DFT results

crystal  space group  theory  electron λ_mfp (300 K, r2SCAN) [nm]
LaZn2  Imma, orthorhombic  phonons alone in r²SCAN, at 300 K  1.9
Nb8TlC4  C2/m  phonons alone in r²SCAN, at 300 K  3.4
Ti2Cu  I4/mmm, tetragonal  phonons alone in r²SCAN, at 300 K  7.2
Sc5GeSe5  C2/m, monoclinic  phonons alone in r²SCAN, at 300 K  12.1